| compound | case | method | remark | ¹⁷O QCC (C_Q) [MHz] |
|---|---|---|---|---|
| glassy InGaZnO4 | O atom (bonded to 1 In, 1 Ga and 2 Zn; 3.62 Å from the defect) at an O vacancy (charge +2; the missing O was bonded to 1 In, 1 Ga and 1 Zn; nearest metals Zn at 2.3 Å, In at 2.6 Å, Ga at 2.7 Å, Zn at 3.2 Å and In at 3.4 Å) | HSE06 on r2SCAN geometries | such values missed their lab check; a learned potential made the glass | 3.16 |